Computed values

| formula | symmetry | system | theory | largest V–ligand distance in the first coordination shell [Å] | relative change in the (001) interplanar spacing [%] |
|---|---|---|---|---|---|
| ScVAs₃I₃ | Pm | +1.2% (001) biaxial strain | PBE+D3(BJ) | 3.005 | -1.065 |
| PbV₂O₆ | C2/m | +0.5% (001) biaxial strain | rev-vdW-DF2 | 1.694 | -0.169 |